First-principles data

CH3CHCH adsorbed on Cu(111) was studied in RPBE//rev-vdW-DF2 (remark: the same calculation in rev-vdW-DF2 missed its lab check), where its formation energy referenced to gas-phase CH4 and H2 equals 4.14 eV.